Simulation summary

amorphous InGaZnO4, O atom (bonded to 1 In and 2 Zn at 1.87 to 2.06 Å), defect-free, quenched sample 8; LAK on r2SCAN geometries (remark: such values missed their lab check; a learned potential made the glass); ¹⁷O quadrupole coupling C_Q (eQV_zz/h): 4.73 MHz